We ran LDA on Ti₃Co₃Ge₂Si [P-6] (+2% (0001) biaxial strain) and found that its electronic density of states near the Fermi level (within about 0.2 eV) is 0.933 states/eV per atom.

We ran r2SCAN on SrAl4 [I4/mmm] (+3% uniaxial strain along [001], other dimensions held) (remark: doubtful) and found that its electronic density of states near the Fermi level (within about 0.2 eV) is 0.236 states/eV per atom.

When MnFePtNi [Pmmm] (+3% (010) biaxial strain) is calculated with SCAN (remark: not the ground state), the electronic density of states near the Fermi level (within about 0.2 eV) is 0.801 states/eV per atom, the ⟨v_F⟩ is 3.767 10⁵ m/s, the DOS spin polarization near E_F is -49.86 % and the largest atomic spin magnetic moment is 3.642 μ_B.

We ran r2SCAN on alpha-ZrSi and found that its electronic density of states near the Fermi level (within about 0.2 eV) is 0.218 states/eV per atom.

When Rh₂Au₂CSe [P4mm] is calculated with rev-vdW-DF2 (remark: doubtful), the electronic density of states near the Fermi level (within about 0.2 eV) is 0.383 states/eV per atom.

We ran PBE on WMoSi [P3m1] and found that its electronic density of states near the Fermi level (within about 0.2 eV) is 0.772 states/eV per atom and its ⟨v_F⟩ is 3.292 10⁵ m/s.

When TlGaBi2 [P4/mmm] (+1.6% uniaxial strain along [100]) is calculated with PBE, the electronic density of states near the Fermi level (within about 0.2 eV) is 0.474 states/eV per atom and the tension-positive uniaxial stress is 0.058 GPa.

We ran PBE on a sheet of HfNbSe2Te2 and found that its electronic density of states near the Fermi level (within about 0.2 eV) is 0.537 states/eV per atom.

We ran PBE on a two-dimensional crystal of TaMoS₄ and found that its electronic density of states near the Fermi level (within about 0.2 eV) is 0.439 states/eV per atom.

When HfTa₃C₄ [C2/m] (+1% (100) biaxial strain) is calculated with PBEsol, the electronic density of states near the Fermi level (within about 0.2 eV) is 0.294 states/eV per atom, the strain-induced change in total energy is 4.322 meV per atom and the mean biaxial stress (tension positive) is 6.134 GPa.

When ThCo₂H₂ [P6/mmm] is calculated with PBEsol, the electronic density of states near the Fermi level (within about 0.2 eV) is 0.656 states/eV per atom, the polycrystalline shear modulus in the Voigt-Reuss-Hill approximation is 39.18 GPa, the Young's modulus (Voigt–Reuss–Hill average) is 108.7 GPa, the elastic stiffness constant C11 is 230.4 GPa, the elastic stiffness constant C12 is 170.6 GPa and the elastic stiffness constant C13 is 108.6 GPa.

When CuCoPtNi [Pmmm] is calculated with TPSS, the electronic density of states near the Fermi level (within about 0.2 eV) is 0.898 states/eV per atom, the DOS spin polarization near E_F is -63.40 % and the largest atomic spin magnetic moment is 2.027 μ_B.